Compound, System, Theory, Remark, Result
"SiO2(101) (α-cristobalite, 4.9 single silanols/nm²)", "reaction O-SiH3* + H → O-SiH2* + H2 (hydrogen abstraction by a radical; following O-H* + SiH3(NiPr2) → O-SiH3* + HNiPr2; the grafted Si is bonded to one O of the surface), simulation box cross-sectional area: 1.63 nm2", HSE06-D3(BJ)//r2SCAN+rVV10 with a CCSD(T) cluster correction, not checked against measurements, "activation barrier (from the adsorbed state) 0.05 eV; transition-state energy (relative to the separated reactants) 0.02 eV; reverse barrier (from the adsorbed products) 0.59 eV; overall barrier (largest rise from any state to a later one, desorption included) 0.08 eV"
"H-covered Si(001)-2×1, strained by +1.5% in its plane", "reaction SiCl2(g) + H* → SiHCl2* (insertion in a surface bond) at a surface Si atom, 2.44 nm² cell", ωB97M-V//r2SCAN+rVV10, not checked against measurements, activation barrier (from the adsorbed state) 0.85 eV; transition-state energy (relative to the separated reactants) 0.25 eV; reverse barrier 2.10 eV; overall barrier (largest rise from any state to a later one) 0.85 eV